Calculated properties

| crystal | symmetry | theory | remark | result |
|---|---|---|---|---|
| rhombohedral Rb5CuBiAs | R3m | SevenNet-l3i5 (machine-learned potential) | - | lowest zone-centre optic mode frequency (negative when imaginary) 31.76 cm⁻¹ |
| HfFeGa2 | Cmcm | SevenNet-0 (machine-learned potential) | - | lowest zone-centre optic mode frequency (negative when imaginary) 23.78 cm⁻¹ |
| tetragonal Nb4Cu3 | I4/mmm | PET-OMAD-S (machine-learned potential) | - | lowest zone-centre optic mode frequency (negative when imaginary) 60.35 cm⁻¹ |
| monoclinic K2In2S3Te | C2 | GGA-PBEsol | - | lowest zone-centre optic mode frequency (negative when imaginary) 41.08 cm⁻¹; orientationally averaged electronic relative permittivity εr,∞ 4.999; static refractive index n(0) averaged over directions 2.236 |
| InAl2NP2 | P3m1 | PET-OMat-S (machine-learned potential) | - | lowest zone-centre optic mode frequency (negative when imaginary) 39.50 cm⁻¹ |
| tetragonal Ir2CoNiAl4 | P4/mmm | MACE-MPA-0 (machine-learned potential) | - | lowest zone-centre optic mode frequency (negative when imaginary) 123.0 cm⁻¹ |
| monoclinic MgIn2Se2Te2 | C2 | GGA-PBEsol | - | lowest zone-centre optic mode frequency (negative when imaginary) 50.52 cm⁻¹ |
| tetragonal CaMgSb2 | I4/mmm | SG4 | - | lowest zone-centre optic mode frequency (negative when imaginary) -40.71 cm⁻¹ |
| orthorhombic Mg4LaZn | Pmma | PET-OMAD-S (machine-learned potential) | - | lowest zone-centre optic mode frequency (negative when imaginary) 44.64 cm⁻¹ |
| monoclinic Nb2Pt2S7Te | Pm | rVV10 | - | lowest zone-centre optic mode frequency (negative when imaginary) -157.9 cm⁻¹ |
| tetragonal CoPt2Cu | P4/mmm | PET-OMat-S (machine-learned potential) | - | lowest zone-centre optic mode frequency (negative when imaginary) 78.77 cm⁻¹ |
| cubic InCo4NiSe8 | F-43m | PET-OMat-S (machine-learned potential) | - | lowest zone-centre optic mode frequency (negative when imaginary) -37.03 cm⁻¹ |
| tetragonal NbFe2Al | P4/mmm | PET-OMat-S (machine-learned potential) | - | lowest zone-centre optic mode frequency (negative when imaginary) 159.4 cm⁻¹ |
| tetragonal W2MoSi2 | P4/mbm | GGA-PBEsol | - | lowest zone-centre optic mode frequency (negative when imaginary) 59.98 cm⁻¹ |
| tetragonal LaAu2Zn2 | I4/mmm | MACE-MPA-0 (machine-learned potential) | - | lowest zone-centre optic mode frequency (negative when imaginary) 49.88 cm⁻¹ |
| trigonal In3Ga2BP6 | P3m1 | GFN1-xTB (tight binding) | - | lowest zone-centre optic mode frequency (negative when imaginary) 26.70 cm⁻¹ |
| Sc4HfNi5 | P4/mmm | MACE-MPA-0 (machine-learned potential) | - | lowest zone-centre optic mode frequency (negative when imaginary) 44.94 cm⁻¹ |
| monoclinic Ba2GaSe4 | P21/c | GGA-PBEsol | - | lowest zone-centre optic mode frequency (negative when imaginary) 21.72 cm⁻¹ |
| CrCo7 | P-6m2 | LDA | doubtful | lowest zone-centre optic mode frequency (negative when imaginary) 129.3 cm⁻¹ |
| trigonal Ga2In2As3Sb | P3m1 | PET-OMat-S (machine-learned potential) | - | lowest zone-centre optic mode frequency (negative when imaginary) 34.79 cm⁻¹ |
| rhombohedral Sr2SbI | R-3m | PET-OMat-S (machine-learned potential) | - | lowest zone-centre optic mode frequency (negative when imaginary) 41.66 cm⁻¹ |
| ScGeNO2 | I212121 | MACE-MPA-0 (machine-learned potential) | - | lowest zone-centre optic mode frequency (negative when imaginary) -113.9 cm⁻¹ |
| tetragonal La2CdZnSb2O2 | P-4m2 | MACE-MPA-0 (machine-learned potential) | - | lowest zone-centre optic mode frequency (negative when imaginary) 47.69 cm⁻¹ |
| Sc6AsS4 | Cmcm | GGA-PBEsol | - | lowest zone-centre optic mode frequency (negative when imaginary) -53.42 cm⁻¹ |